DFT (r2SCAN) run on cubic RuSi [Pm-3m, No. 221] finished: mean Bader charge on ruthenium = -0.78 e, mean Bader charge on silicon = 0.78 e